DFT results

Li2WS4 in I-42m, tetragonal | r2SCAN | theoretical minimum vertical band gap: 2.340 eV
LuI3 in P63/m, +5.4% shear strain between [0001] and [11-20] | rev-vdW-DF2 | theoretical minimum vertical band gap: 2.212 eV [measured: unstrained LuI3 (R-3): band gap = 4.2 eV]
NaIn3As2Se2 in P-4m2, tetragonal, at the lattice parameters of CuIn3As2Se2 | SG4 | theoretical minimum vertical band gap: 0.614 eV
C3H6CrN2O6 in P2_1/m, monoclinic, (001)-plane biaxial strain: -0.75% | SG4 | theoretical minimum vertical band gap: 1.380 eV
Ag2CdSiS2Se2 in C2, monoclinic, (001)-plane biaxial strain: -1.6% | HSE06 | theoretical minimum vertical band gap: 1.867 eV | median optical excitation energy: 6.548 eV
Ba2ZnMoO6 in Fm-3m | HSE12s | theoretical minimum vertical band gap: 4.008 eV
ZnN4H8Cl2 in C2/m | rev-vdW-DF2 | theoretical minimum vertical band gap: 4.700 eV
ordered Cd0.75Hg0.25S in R-3m, rhombohedral | HSE06 | theoretical minimum vertical band gap: 0.515 eV
CaScAgTe3 in Cmcm, orthorhombic, at the lattice parameters of SrScAgTe3 | HSE06 | theoretical minimum vertical band gap: 1.239 eV
beta-stannous sulfide in Cmcm, orthorhombic | HLE17 | theoretical minimum vertical band gap: 1.317 eV [measured: SnS (α, orthorhombic): smallest direct gap = 1.3 eV]
TiNiGe half-Heusler | HSE06 | theoretical minimum vertical band gap: 1.856 eV | direction-averaged hole mass m_h (harmonic mean): 0.717 m₀
HfZr2S6 in P-31m, trigonal | LDA | theoretical minimum vertical band gap: 1.428 eV